DFT results

Sr4PbTe3Se2 in Cm by r2SCAN => density 5.277 g/cm³, mean distance to the nearest neighbour 3.181 Å, lattice constant a 14.55 Å, lattice constant b 6.515 Å, lattice constant c 10.30 Å, β of the conventional cell 134.9 °
Ca10MgCd in I4/mmm by r2SCAN => density 1.927 g/cm³, mean distance to the nearest neighbour 3.643 Å, lattice constant a 5.599 Å, lattice constant c 29.55 Å, mean distance from Mg to its 8 nearest neighbours 3.364 Å, mean distance from Cd to its 8 nearest neighbours 3.364 Å
sodium gold hydride NaAuH2 in R-3m, no. 166 by RPA@r2SCAN => formation energy -0.17 eV/atom
Zn3Se2Te in I-4m2, no. 119 by PET-OMat-S+D3(BJ) (machine-learned potential) (remark: without LO-TO splitting) => highest zone-center phonon 220 cm-1
LaNiBi intermetallic in F-43m, no. 216, strained +2.4% in shear between [001] and [110] by PET-OMat-S (machine-learned potential) => energy relative to the unstrained cell 1.162 meV/atom, shear stress 0.607 GPa
AgNCO in P21/m, no. 11, (001)-plane biaxial strain: +2% by PET-MAD-S 1.6+D3(BJ) (machine-learned potential) => lowest optical phonon at the zone centre (negative if imaginary) 40.79 cm⁻¹
RhSn2 intermetallic in Fm-3m, no. 225 by LDA => lowest optical phonon at the zone centre (negative if imaginary) 147.5 cm⁻¹
Mg4PdIn intermetallic in I422, no. 97 by PBEsol => volume 20.7 Å³/atom
KRbCdZn2Se4 in Cm by AM05 (remark: doubtful) => hole mass (harmonic mean over directions) 0.739 m_e
Hf2PS2 in R-3m by optB88-vdW => volume 20.6 Å³/atom
SiGe4C in P3m1, no. 156, ε_[1-100] = +1.5%, uniaxial by PET-MAD-S 1.6 (machine-learned potential) => energy relative to the unstrained cell 1.550 meV/atom, uniaxial stress, positive in tension 1.819 GPa
NbBS in R-3m, no. 166 by SCAN+rVV10 => formation energy -1.05 eV/atom